Calculated properties

Compound & Space group & Case & Theory & Remark & Result & measured \\
\hline
Sr$_2$P$_4$O$_{12}$·6H$_2$O & P$\bar{1}$ & conduction electrons & r2SCAN + spin-orbit coupling & - & absolute Seebeck coefficient S(T = 900 K) at doping level N = 1e+18 cm⁻³ -551 μV K⁻¹; absolute Seebeck coefficient S(T = 900 K) at doping level N = 1e+19 cm⁻³ -354 μV K⁻¹; absolute Seebeck coefficient S(T = 900 K) at doping level N = 1e+20 cm⁻³ -170 μV K⁻¹ & - \\
antiperovskite Ba3SnO & Pm-3m & holes & HSE06 + spin-orbit coupling & - & maximum power factor divided by relaxation time at 600 K with a Seebeck coefficient magnitude of at least 100 μV/K 10 ×10¹⁰ W/(m K² s); maximum power factor divided by relaxation time at 900 K with a Seebeck coefficient magnitude of at least 100 μV/K 19 ×10¹⁰ W/(m K² s) & - \\
CrSi$_2$ & Fddd & - & hybrid DFT (HSE06) & - & ε$_{inf}$ 28.4; RI 5.33; birefringence magnitude 1.776; normal-incidence reflectance below the band gap 0.468; electronic polarizability volume 7.46 Å³ per formula unit & CrSi2 (P6222): electronic permittivity 28.1, refractive index 0.946 (at 163.1 nm, polycrystalline film, synchrotron ellipsometry) \\
Zn(HSO4)2 & P21/c & - & DFT (r2SCAN) & - & average on-site force constant of Zn 131 N/m; average on-site force constant of H 230 N/m; average on-site force constant of S 1270 N/m; average on-site force constant of O 412 N/m & - \\
Li3CrO4 & P212121 & - & r2SCAN+U & - & average on-site force constant of Li 72 N/m; average on-site force constant of Cr 733 N/m; average on-site force constant of O 232 N/m & - \\
Sc$_2$Te$_3$ & Fddd & - & r2SCAN+rVV10 & - & rms displacement of Sc along the a axis at 298 K 0.109 angstrom; √⟨u_b²⟩ of Sc at 298 K 0.104 angstrom; Sc c-axis RMS displacement at 298 K 0.101 angstrom; rms displacement of Te along the a axis at 298 K 0.103 angstrom; √⟨u_b²⟩ of Te at 298 K 0.099 angstrom; Te c-axis RMS displacement at 298 K 0.098 angstrom & - \\
Ag2FeSnS4 & I-42m & - & DFT (r2SCAN) & - & rate of change of the top mode's frequency with pressure 5.8 cm-1/GPa; Grüneisen parameter γ$_i$ of the highest-wavenumber mode 1.11; lowest mode Grüneisen constant from 50 cm-1 upwards -1.2; B 61 GPa & - \\
LiSrN & P4$_2$/mmc & - & HSE06 + spin-orbit coupling & - & intrinsic charge-carrier density (n$_i$, 600 K) 7.1e+14 cm⁻³; intrinsic charge-carrier density (n$_i$, 900 K) 5.7e+16 cm⁻³ & - \\
Ba4Ti11O26 & P1 & - & DFT (r2SCAN) & - & most intense Raman peak 910 cm^-1; percent of the area under the Raman spectrum due to the strongest band 4; scattering efficiency of the strongest Raman line 120 ×10⁻⁹ per cm per sr; Raman efficiency (total) 2800 ×10⁻⁹ per cm per sr; directionally averaged high-frequency permittivity 4.89 & - \\
MgPdPt4Sb & P4/mmm & - & PBEsol + spin-orbit coupling & - & ħω_p,a 4.2 eV; plasma energy along the c axis 4.2 eV & - \\
PdCrF$_6$ & P$\bar{1}$ & T = 600 K & r2SCAN+U & - & median mean free path of heat-carrying phonons 11 nm; κ-weighted median phonon speed 3.2 km/s; median relaxation time of heat-carrying phonons 3.2 ps & - \\
TmIr3B2 & P6/mmm & electrons & hybrid DFT (HSE06) & - & largest ratio of power factor to scattering time at 300 K 1.6 ×10¹⁰ W/(m K² s); largest ratio of power factor to scattering time at 600 K 5.7 ×10¹⁰ W/(m K² s); largest ratio of power factor to scattering time at 900 K 12 ×10¹⁰ W/(m K² s) & - \\
Ag3Sb & Pmmn & - & DFT (r2SCAN) & - & rms displacement of Ag along the a axis at 298 K 0.132 angstrom; √⟨u_b²⟩ of Ag at 298 K 0.134 angstrom; Ag c-axis RMS displacement at 298 K 0.137 angstrom; rms displacement of Sb along the a axis at 298 K 0.112 angstrom; √⟨u_b²⟩ of Sb at 298 K 0.113 angstrom; Sb c-axis RMS displacement at 298 K 0.109 angstrom & - \\
Sr2Bi2O2S3 & C2/m & - & DFT (r2SCAN) & - & NN Bi–O separation 2.07 angstrom; NN Sr–O separation 2.45 angstrom; NN Bi–S separation 2.78 angstrom & - \\
CdBe$_4$Te$_5$ & I$\bar{4}$m2 & - & r2SCAN+rVV10 and r2SCAN & signs depend on the cell's orientation & piezoelectric stress constant (e$_{15}$) 0.07 C/m²; piezoelectric stress constant (e$_{31}$) 0.13 C/m² & - \\
KCeF$_4$ & Pnma & - & r2SCAN+U & - & rms displacement of F along the a axis at 298 K 0.111 angstrom; √⟨u_b²⟩ of F at 298 K 0.108 angstrom; F c-axis RMS displacement at 298 K 0.112 angstrom & - \\